Calculated properties

compound, space group, system, functional, result
AlPd₄BaSi₂, No. 123, (103)-oriented surface, r2SCAN meta-GGA, workfunction 3.35 eV
Al₂TeO₆, No. 136, -, r2SCAN+rVV10, modulus of rigidity (G) 148 GPa; elastic modulus 366 GPa
Ga₃Zn₃O₈, No. 166, -, r2SCAN meta-GGA, atomic volume 10.4 Å3/atom
Ga₃InSe₅, No. 1, -, r2SCAN+rVV10, net spin moment 0.00 μ_B/atom